Q: What does DD-PBE0 on HSE06 geometries give for a substitutional Ni impurity at the Y site in cubic Y₂O₃ (Ia-3) (q = -2, S = 1/2, 6-fold coordinated Y site with a mean O–Y distance of 2.28 Å, approximate C1 symmetry)?
A: The net unpaired spin on all nickel atoms combined is 1.02 electrons, the net unpaired spin on all oxygen atoms combined is 0.01 electrons and the net unpaired spin on all yttrium atoms combined is -0.03 electrons.

Task: estimate the r2SCAN on HSE06 geometries result for a substitutional Ni impurity at the Ti site in tetragonal SrTiO₃ (charge -2, spin 1, about C4h symmetry) (remark: some of the distortion may be the host's own).
Answer: net unpaired spin on all nickel atoms combined 1.67 electrons, net unpaired spin on all oxygen atoms combined 0.27 electrons, net unpaired spin on all strontium atoms combined -0.01 electrons and net unpaired spin on all titanium atoms combined 0.06 electrons